Q: What does LAK give for a neutral vacant Mg site in perovskite KMgF<sub>3</sub> (40-site supercell)?
A: The total magnetization of the cell is 1.993 μ_B and the largest atomic spin magnetic moment is 0.214 μ_B.

Task: estimate the DFT-r2SCAN result for a neutral In-on-Y antisite in Y2Sc3InN6 (space group C2/m) (24-atom cell, from the pure elements).
Answer: energy of formation 4.11 eV